First-principles data

Formula	Symmetry	Case	Theory	Result
Cs2TlSb	P21/m	(010) surface, 4.7 Å film	rSCAN	electron affinity 1.67 eV
T′-phase CuLa$_2$O$_4$	-	$\mathrm{Br_{O}}$ (4-fold site), 5% Br-doped	r²SCAN	density of states within about 0.4 eV of the Fermi level 0.107 states/eV per atom